First-principles data

GW (G0W0@PBE) predicts that Ge1 Si1 (Cm) has a calculated smallest direct gap of 1.467 eV.

PET-OMat-S (machine-learned potential) gives As2 Co1 Mn1 V2 (R3m) (-4.5% isotropic strain within the (11-20) plane) (remark: without LO-TO splitting) a top optical phonon of 368 cm⁻¹.